DFT results

At the SevenNet-l3i5+D3(BJ) (machine-learned potential) level, rhombohedral Al1 In2 O6 Sc1 [R3, No. 146] (R3 order with 46% unlike pairs) shows a relative energy taking the R3 atomic ordering with 42% unlike-species pairs as zero of 0.009 meV/atom.